DFT results

Ca4Bi2N (#139) by r2SCAN+rVV10 -> reflectivity at 450 nm 27 %, reflectivity at 550 nm 18 %, reflectivity at 633 nm 11 %, reflectivity at 650 nm 9 %
Ag4ZnGa4 (#139) by r²SCAN -> plasma energy 6.45 eV, rms band velocity at the Fermi level 9.57 ×10⁵ m/s, ρ·λ 12.4 ×10⁻¹⁶ Ω m², minimum unscreened plasma frequency 5.68 eV, Drude plasma energy (maximum over directions) 7.77 eV, resistivity–mean free path product along the best axis 9.44 ×10⁻¹⁶ Ω m²
Ti3CrPd12 (P4/mmm) by r²SCAN -> mean Bader basin volume V_Bader of Ti 9.5 Å3, mean Bader basin volume V_Bader of Cr 11.2 Å3, mean Bader basin volume V_Bader of Pd 16.4 Å3
FrK2Cu3As2 (#166) by r2SCAN+rVV10 -> shortest Cu–As bond length 2.33 Å, shortest K–As bond length 3.38 Å, shortest Fr–K bond length 3.75 Å
La3Pd3Ag (#12) by r²SCAN -> mean Bader basin volume V_Bader of La 23.7 Å3, mean Bader basin volume V_Bader of Pd 26.7 Å3, mean Bader basin volume V_Bader of Ag 22.3 Å3
CsMnInF6 (#74) by HSE06 -> max. abs. magnetic moment per Mn atom (within atomic spheres) 4.21 μB
CsCdMnCl5 (#15) by r2SCAN+U+rVV10 -> average partial charge on cesium by Bader partitioning 0.88 e, average partial charge on cadmium by Bader partitioning 1.24 e, average partial charge on manganese by Bader partitioning 1.42 e, average partial charge on chlorine by Bader partitioning -0.71 e
Hf4Ga3Al (Pmm2) by r²SCAN -> Al 3p orbital occupancy per atom 2.3, Al 3p-band center vs. EF (occupied states) -2.70 eV